1. SiTe in Cmc2₁: r²SCAN+rVV10 κ_lat along the highest-conductivity axis (T = 300 K, r2SCAN+rVV10) 13.9 W/mK